DFT results

We ran PET-OMAD-S (machine-learned potential) on tetragonal Pd3Al in I4/mmm and found that its C44 is 84.57 GPa and its polycrystalline Poisson's ratio ν (Hill average) is 0.382.
When rhombohedral NaScTiPbO6 in R3 is calculated with PBEsol, the C44 is 53.02 GPa, the maximum phonon frequency at Γ (simulation cell) is 692.5 cm-1, the mixing energy relative to NaScPb2O6 and NaScTi2O6 in the R3 structure is 7.282 meV per atom, the polycrystalline Poisson's ratio ν (Hill average) is 0.304, the longitudinal wave velocity of the polycrystalline aggregate is 6.134 km/s and the transverse acoustic velocity vT in polycrystalline form is 3.253 km/s.
When rhombohedral Hg3CdSe2Te2 in R3m is calculated with Stillinger-Weber (force field), the C44 is 16.38 GPa, the polycrystalline Poisson's ratio ν (Hill average) is 0.328, the longitudinal wave velocity of the polycrystalline aggregate is 3.050 km/s, the transverse acoustic velocity vT in polycrystalline form is 1.542 km/s and the Debye temperature from elastic constants is 164.3 K.
When HfTiInAl in P4mm is calculated with PET-OMat-S (machine-learned potential), the C44 is 74.04 GPa, the polycrystalline Poisson's ratio ν (Hill average) is 0.270, the longitudinal wave velocity of the polycrystalline aggregate is 4.613 km/s, the transverse acoustic velocity vT in polycrystalline form is 2.590 km/s and the Debye temperature from elastic constants is 321.5 K.
When rhombohedral ordered In0.5Al0.5Se in R3m is calculated with r2SCAN, the C44 is 23.64 GPa, the polycrystalline Poisson's ratio ν (Hill average) is 0.258, the longitudinal wave velocity of the polycrystalline aggregate is 4.048 km/s, the transverse acoustic velocity vT in polycrystalline form is 2.311 km/s and the Debye temperature from elastic constants is 267.6 K.
When trigonal LaZrSbO6 in P312 is calculated with PET-MAD-S 1.6 (machine-learned potential), the C44 is 56.38 GPa, the polycrystalline Poisson's ratio ν (Hill average) is 0.315, the longitudinal wave velocity of the polycrystalline aggregate is 5.998 km/s, the transverse acoustic velocity vT in polycrystalline form is 3.120 km/s and the Debye temperature from elastic constants is 426.3 K.
When trigonal BaOs2O6 in P-31m is calculated with SevenNet-l3i5 (machine-learned potential), the C44 is 27.40 GPa, the polycrystalline Poisson's ratio ν (Hill average) is 0.344, the longitudinal wave velocity of the polycrystalline aggregate is 4.088 km/s, the transverse acoustic velocity vT in polycrystalline form is 1.993 km/s and the Debye temperature from elastic constants is 266.9 K.
When PtSn2S5Se in P3m1 is calculated with MACE-MPA-0+D3(BJ) (machine-learned potential), the C44 is 11.91 GPa and the polycrystalline Poisson's ratio ν (Hill average) is 0.281.
We ran PET-OMat-S (machine-learned potential) on W3IrPt2 in P4/mmm and found that its C44 is 185.8 GPa, its polycrystalline Poisson's ratio ν (Hill average) is 0.278, its longitudinal wave velocity of the polycrystalline aggregate is 4.935 km/s, its transverse acoustic velocity vT in polycrystalline form is 2.737 km/s and its Debye temperature from elastic constants is 364.4 K.
We ran MACE-MPA-0 (machine-learned potential) on trigonal Ba3SrTa2Se9 in P-3m1 and found that its C44 is 14.30 GPa, its polycrystalline Poisson's ratio ν (Hill average) is 0.299, its longitudinal wave velocity of the polycrystalline aggregate is 3.110 km/s, its transverse acoustic velocity vT in polycrystalline form is 1.666 km/s and its Debye temperature from elastic constants is 174.8 K.
When rhombohedral YInSTe in R3m is calculated with MACE-MPA-0 (machine-learned potential), the C44 is 3.05 GPa, the polycrystalline Poisson's ratio ν (Hill average) is 0.261, the longitudinal wave velocity of the polycrystalline aggregate is 2.321 km/s, the transverse acoustic velocity vT in polycrystalline form is 1.320 km/s and the Debye temperature from elastic constants is 138.7 K.
When Cd3Zn3S4Te2 in P3m1 is calculated with PET-OMat-S (machine-learned potential), the C44 is 15.93 GPa, the polycrystalline Poisson's ratio ν (Hill average) is 0.327, the longitudinal wave velocity of the polycrystalline aggregate is 3.949 km/s, the transverse acoustic velocity vT in polycrystalline form is 2.001 km/s and the Debye temperature from elastic constants is 224.8 K.
When tetragonal Hf4AgGa in I422 is calculated with PET-MAD-S 1.6 (machine-learned potential), the C44 is 67.67 GPa, the polycrystalline Poisson's ratio ν (Hill average) is 0.318, the longitudinal wave velocity of the polycrystalline aggregate is 3.717 km/s, the transverse acoustic velocity vT in polycrystalline form is 1.921 km/s and the Debye temperature from elastic constants is 234.8 K.
When cubic RuNiZnGa in F-43m is calculated with PBEsol, the C44 is 109.2 GPa, the orientationally averaged unscreened plasma frequency is 5.282 eV, the bulk resistivity × MFP, directional mean is 11.30 10⁻¹⁶ Ω m², the polycrystalline Poisson's ratio ν (Hill average) is 0.321, the longitudinal wave velocity of the polycrystalline aggregate is 5.594 km/s and the transverse acoustic velocity vT in polycrystalline form is 2.871 km/s.
When ScZn3InO6 in R3m is calculated with MACE-MPA-0 (machine-learned potential), the C44 is 42.01 GPa, the polycrystalline Poisson's ratio ν (Hill average) is 0.340, the longitudinal wave velocity of the polycrystalline aggregate is 6.014 km/s, the transverse acoustic velocity vT in polycrystalline form is 2.959 km/s and the Debye temperature from elastic constants is 421.6 K.
When tetragonal HfAu4Al3 in P4/mmm is calculated with PET-OMat-S (machine-learned potential), the C44 is 31.65 GPa, the polycrystalline Poisson's ratio ν (Hill average) is 0.418, the longitudinal wave velocity of the polycrystalline aggregate is 3.459 km/s, the transverse acoustic velocity vT in polycrystalline form is 1.301 km/s and the Debye temperature from elastic constants is 170.0 K.
We ran PBEsol on cubic Ni2AlSi in Fm-3m and found that its C44 is 102.8 GPa, its polycrystalline Poisson's ratio ν (Hill average) is 0.357, its longitudinal wave velocity of the polycrystalline aggregate is 6.609 km/s, its transverse acoustic velocity vT in polycrystalline form is 3.118 km/s and its Debye temperature from elastic constants is 467.3 K.
We ran PET-OMAD-S (machine-learned potential) on hexagonal Ti6Al2As in P-62m and found that its C44 is 74.61 GPa, its polycrystalline Poisson's ratio ν (Hill average) is 0.283, its longitudinal wave velocity of the polycrystalline aggregate is 6.388 km/s, its transverse acoustic velocity vT in polycrystalline form is 3.516 km/s and its Debye temperature from elastic constants is 460.4 K.
We ran PET-MAD-S 1.6 (machine-learned potential) on trigonal ordered Ca0.5Sr2.5As2 in P-3m1 and found that its C44 is 30.64 GPa, its polycrystalline Poisson's ratio ν (Hill average) is 0.296, its longitudinal wave velocity of the polycrystalline aggregate is 3.676 km/s, its transverse acoustic velocity vT in polycrystalline form is 1.980 km/s and its Debye temperature from elastic constants is 206.3 K.
We ran PET-MAD-S 1.6 (machine-learned potential) on Ti2ZnGa3 in R-3m and found that its C44 is 74.71 GPa, its polycrystalline Poisson's ratio ν (Hill average) is 0.214, its longitudinal wave velocity of the polycrystalline aggregate is 5.444 km/s, its transverse acoustic velocity vT in polycrystalline form is 3.284 km/s and its Debye temperature from elastic constants is 437.1 K.
When rhombohedral Be2Zn3S3Te2 in R3m is calculated with PET-MAD-S 1.6 (machine-learned potential), the C44 is 31.51 GPa, the polycrystalline Poisson's ratio ν (Hill average) is 0.269, the longitudinal wave velocity of the polycrystalline aggregate is 4.958 km/s, the transverse acoustic velocity vT in polycrystalline form is 2.786 km/s and the Debye temperature from elastic constants is 335.4 K.
When Ba2PI in R-3m is calculated with PET-OMat-S (machine-learned potential), the C44 is 13.18 GPa, the polycrystalline Poisson's ratio ν (Hill average) is 0.269, the longitudinal wave velocity of the polycrystalline aggregate is 3.070 km/s, the transverse acoustic velocity vT in polycrystalline form is 1.726 km/s and the Debye temperature from elastic constants is 165.2 K.
We ran r2SCAN on Rh2CuGe in Fm-3m and found that its C44 is 93.86 GPa, its polycrystalline Poisson's ratio ν (Hill average) is 0.345, its longitudinal wave velocity of the polycrystalline aggregate is 5.525 km/s, its transverse acoustic velocity vT in polycrystalline form is 2.689 km/s and its Debye temperature from elastic constants is 381.8 K.
We ran vdW-DF-C09 on CaLaCuGa in F-43m and found that its C44 is 38.42 GPa, its polycrystalline Poisson's ratio ν (Hill average) is 0.284, its longitudinal wave velocity of the polycrystalline aggregate is 4.158 km/s, its transverse acoustic velocity vT in polycrystalline form is 2.284 km/s and its Debye temperature from elastic constants is 265.1 K.
When tetragonal BaMgIn3 in I4mm is calculated with PET-OMAD-S (machine-learned potential), the C44 is 19.86 GPa, the polycrystalline Poisson's ratio ν (Hill average) is 0.277, the longitudinal wave velocity of the polycrystalline aggregate is 3.171 km/s, the transverse acoustic velocity vT in polycrystalline form is 1.762 km/s and the Debye temperature from elastic constants is 190.9 K.
We ran PET-MAD-S 1.6 (machine-learned potential) on rhombohedral HfNb2C2 in R-3m and found that its C44 is 34.50 GPa, its polycrystalline Poisson's ratio ν (Hill average) is 0.361, its longitudinal wave velocity of the polycrystalline aggregate is 5.396 km/s, its transverse acoustic velocity vT in polycrystalline form is 2.519 km/s and its Debye temperature from elastic constants is 355.9 K.
When trigonal AgTlGeCl6 in P312 is calculated with SevenNet-l3i5 (machine-learned potential), the C44 is 4.91 GPa, the polycrystalline Poisson's ratio ν (Hill average) is 0.406, the longitudinal wave velocity of the polycrystalline aggregate is 2.462 km/s, the transverse acoustic velocity vT in polycrystalline form is 0.981 km/s and the Debye temperature from elastic constants is 106.3 K.
We ran Stillinger-Weber (force field) on rhombohedral HgCdSTe in R3m and found that its C44 is 20.09 GPa, its polycrystalline Poisson's ratio ν (Hill average) is 0.317, its longitudinal wave velocity of the polycrystalline aggregate is 3.386 km/s, its transverse acoustic velocity vT in polycrystalline form is 1.754 km/s and its Debye temperature from elastic constants is 190.1 K.
When GaAlP2 in P3m1 is calculated with PET-OMAD-S (machine-learned potential), the C44 is 35.27 GPa, the polycrystalline Poisson's ratio ν (Hill average) is 0.273, the hardness (Vickers, empirical estimate) is 6.440 GPa, the longitudinal wave velocity of the polycrystalline aggregate is 6.485 km/s, the transverse acoustic velocity vT in polycrystalline form is 3.626 km/s and the Debye temperature from elastic constants is 440.5 K.
When cubic Pd7Ni in Fm-3m is calculated with PBEsol, the C44 is 92.63 GPa, the largest atomic spin magnetic moment is 0.977 μB, the polycrystalline Poisson's ratio ν (Hill average) is 0.354, the longitudinal wave velocity of the polycrystalline aggregate is 4.964 km/s, the transverse acoustic velocity vT in polycrystalline form is 2.357 km/s and the Debye temperature from elastic constants is 326.4 K.
When hexagonal Ni4ZnAs3 in P-6m2 is calculated with PET-OMat-S (machine-learned potential), the C44 is 60.95 GPa, the polycrystalline Poisson's ratio ν (Hill average) is 0.375, the longitudinal wave velocity of the polycrystalline aggregate is 4.766 km/s, the transverse acoustic velocity vT in polycrystalline form is 2.131 km/s and the Debye temperature from elastic constants is 295.2 K.
We ran PET-MAD-S 1.6 (machine-learned potential) on trigonal Zr2CN4 in P-3m1 and found that its C44 is 16.27 GPa, its polycrystalline Poisson's ratio ν (Hill average) is 0.400, its longitudinal wave velocity of the polycrystalline aggregate is 6.830 km/s, its transverse acoustic velocity vT in polycrystalline form is 2.790 km/s and its Debye temperature from elastic constants is 404.4 K.